Calculated properties

r²SCAN+rVV10 predicts that the reaction NH2N(CH3)2(g) → NH2* + N(CH3)2* (dissociative adsorption; NH2 goes to the Ga rest atom and N(CH3)2 to the Ga adatom) at an adatom and the nearest rest atom (bare Ga and bare Ga) on clean GaN(0001) 2x2, Ga adatom model (cell cross-section 1.05 nm² parallel to the surface) has a final-state N–Ga bond length (shorter of the two bonds formed) of 1.85 Å and a newly formed N-Ga bond length in the product (longer of two) of 1.95 Å.